Crystal & System & Functional & Remark & Result \\
\hline
a-InGaZnO (In:Ga:Zn = 2:2:1) & O atom (bonded to 3 In and 1 Ga; 3.77 Å from the defect) at interstitial H (charge +1; as a hydroxyl; nearest metals Zn at 2.5 Å, Zn at 2.6 Å, Ga at 2.7 Å, In at 2.7 Å and In at 2.9 Å) & HSE06 on r2SCAN geometries & such values missed their lab check; a learned potential made the glass & quadrupole coupling C_Q of ¹⁷O -1.92 MHz \\
the gas-phase dissociative ionization e⁻ + C2H5Cl → CH2Cl + CH3⁺ + 2 e⁻ & parent molecule: chloroethane & ωB97M-V//ωB97X-D3(BJ) & - & thermochemical threshold energy at 0 K 13.52 eV \\
GaN & iron-vacancy pair (Fe$_{\mathrm{Ga}}$–V$_{\mathrm{N}}$), charge +1, spin 5/2, about Cs symmetry, nucleus: Ga with 3 N at 1.93 to 1.94 Å, 3.21 Å from the atom with the most spin, mean of 2 alike & DD-PBE0 on HSE06 geometries & - & quadrupole coupling eQVzz/h of ⁶⁹Ga 49.0 MHz; net spin on the atom (in its Voronoi cell) 0.046 electrons \\
bare Mo(110) & full inhibitor layer of CF3COOH (bound by CF3COOH → C2OF3* + O* + ½ H2), 1.54 nm² cell, 3.9 molecules per nm² & optB88-vdW//r2SCAN+rVV10 & r2SCAN+rVV10 missed its lab check on layers' densities and losses; the first product reacted further & mean reaction energy per molecule -3.58 eV; reaction energy of putting back the most weakly held molecule -2.51 eV \\
amorphous Al$_{2}$O$_{3}$ with 7.2 OH/nm² & reaction [CH3O3S]* + MoCl5 → Cl* + [CH3O3S]MoCl4 at a full inhibitor layer of methanesulfonic acid (bound by MeSO3H + OH* → CH3SO3* + H2O; 3.6 per nm²), surface cell area 1.11 nm², p = 10 Pa & transition-state theory on rev-vdW-DF2//r2SCAN+rVV10 & not checked against measurements; in the adsorbed product the ligand only bridges to the surface; one patch of a glass that a learned potential made; the slab has a lower form; with estimated vibrations & Arrhenius activation energy of desorption of the gaseous product (400 °C) 1.09 eV; log10 of the rate constant of desorption of the gaseous product in s⁻¹ (400 °C) 12.6 \\
gaseous CrO2F2 & name: difluorodioxochromium & ωB97M-V without VV10//ωB97X-D3(BJ) & - & dipole moment 0.19 D \\
the aqueous cleavage of the Si-O bond of Si(OH)F2-OH by HF & 3 further explicit waters, etchant at 1 mol/L, associative path & DLPNO-CCSD(T)/CBS//B3LYP-D4 plus ωB97M-V/SMD solvation & this method missed its lab check & Gibbs energy barrier at 25 °C (largest rise from the reactants or any minimum reached first) 39.7 kJ/mol; log10 of the Eyring rate per bond in s⁻¹ (25 °C, 1 mol/L of etchant) 5.8 \\
the aqueous cleavage of the Ga-O bond of Ga(OH)F(H2O)-OGa(OH)2(H2O) (a cluster model of Ga2O3) by OH⁻ & 3 further explicit waters, etchant at 1 mol/L, hydrolysis & ωB97M-V/SMD//B3LYP-D4 & this method missed its lab check; the change with temperature is unreliable; the metal has fewer neighbors than in many solids, so may react far more easily than its film; the metal may hold too few waters; ωB97M-V's barriers on metals are below measured ones; forms with a further bridge, which can be much lower, were left out & Gibbs energy barrier at 80 °C (largest rise from the reactants or any minimum reached first) 23.6 kJ/mol; log10 of the Eyring rate per bond in s⁻¹ (80 °C, 1 mol/L of etchant) 9.4 \\
an isolated pair of neutral Ni and Mo atoms & lowest electronic state found, relative to the separate atoms & scalar-relativistic CCSD(T) & not checked against measurements & interaction energy (0.8 Å apart) 304.8 eV; interaction energy (1.4 Å apart) 13.45 eV; interaction energy (1.5 Å apart) 7.465 eV; interaction energy (2.2 Å apart) -1.234 eV \\
Si & manganese in an interstitial position (Mn$_{\mathrm{i}}$), charge 0, spin 3/2, about C3v symmetry, nucleus: Si with 4 Si at 2.36 to 2.42 Å and 1 Mn at 2.70 Å, 2.7 Å from the atom with the most spin, mean of 3 alike & PBEsol on HSE06 geometries & the isotropic part lacks core polarization & isotropic ²⁹Si hyperfine coupling a -1.65 MHz; axial ²⁹Si hyperfine coupling b (A∥ = a + 2b) -1.87 MHz \\
bare Cu(111) versus amorphous SiO2 with 4.1 OH per nm² & initial uptake of tetrakis(ethylmethylamido)hafnium after the inhibitor acetic acid (100 Pa; a full layer wherever it stays), precursor at 10 Pa & transition-state theory on optB88-vdW//r2SCAN+rVV10 (no better than guessing on published processes) & r2SCAN+rVV10 missed its lab check on sticking probabilities; first steps on ideal surfaces, not a film's selectivity; one patch of a glass that a learned potential made; the slab has a lower form; this approach missed its lab check on selectivity; uptake on Cu(111) is rough; uptake on SiO2 is rough & log10 of the uptake rate on Cu(111) over that on SiO2 (150 °C) -24.5 \\
IrO(EtCp) adsorbed on Ir(211) & - & rev-vdW-DF2 & - & shortest bond from adsorbate Ir to surface Ir 2.56 Å; shortest bond from adsorbate C to surface Ir 2.19 Å; shortest bond from adsorbate O to surface Ir 2.04 Å; longest C-C bond length within the adsorbate 1.53 Å; Ir-C bond length within the adsorbate 2.12 Å; Ir-O bond length within the adsorbate 1.89 Å \\
gas-phase dissociative electron attachment e⁻ + InCl(NEtMe) → InCl + NEtMe⁻ & - & r2SCAN-D4//ωB97X-D3(BJ) & not checked against measurements & thermochemical threshold energy at 0 K 0.05 eV \\
amorphous Ga-Zn oxide (Ga:Zn = 1:5) & Ga atom (neighbours O at 1.83, 1.84 and 1.89 Å; nearest metal Zn at 2.96 Å; 1.78 Å from the defect) with the most spin in its sphere at an O vacancy (charge +1; the missing O was bonded to 1 Ga and 2 Zn; nearest metals Ga at 1.8 Å, Zn at 1.9 Å, Zn at 2.6 Å, Zn at 2.8 Å and Zn at 2.9 Å) & DFT (r2SCAN) & not checked against measurements; a learned potential made the glass; this method's Ga and In couplings were 30 to 70% too small in two measured radicals; the isotropic part lacks core polarization; this form is never the stable one in HSE06 & isotropic ⁶⁹Ga hyperfine coupling 1695 MHz; principal ⁶⁹Ga hyperfine value (smallest in size) 1631 MHz; principal ⁶⁹Ga hyperfine value (middle in size) 1631 MHz; principal ⁶⁹Ga hyperfine value (largest in size) 1824 MHz \\
melt-quenched amorphous InGaZnO$_{4}$ (quench rate 270 K/ps) & O atom (bonded to 1 In and 3 Zn; 2.73 Å from the defect) at an O vacancy holding one H (charge +1; as H on metal; the missing O was bonded to 1 In and 3 Zn; nearest metals Zn at 1.9 Å, Zn at 1.9 Å, Zn at 2.3 Å, In at 2.4 Å and Ga at 3.6 Å) & DFT (r2SCAN) & such values missed their lab check; a learned potential made the glass & quadrupole coupling C_Q of ¹⁷O 3.35 MHz; field-gradient asymmetry η 0.29 \\
4H-SiC & phosphorus substitutional on silicon (P$_{\mathrm{Si}}$), 4H structure, charge state +1, at the silicon site coordinated by 4 carbon atoms at 1.88 to 1.89 Å & DFT (r2SCAN) & - & Bader charge of C (mean over 4 atoms 1.8 Å from the defect's centre) -2.47 e; Bader charge of Si (mean over 11 atoms 3.1 Å from the defect's centre) 2.73 e \\